{"formula": "In2Ga3PAs4", "sg": "Cm, monoclinic", "case": "neutral As vacancy (V(As)) (site 3 of 4), 30 atoms/cell", "xc": "HSE06", "computed width of the largest electronic gap close to EF [eV]": 0.916, "computed gap between the highest occupied and lowest unoccupied levels [eV]": 0.000}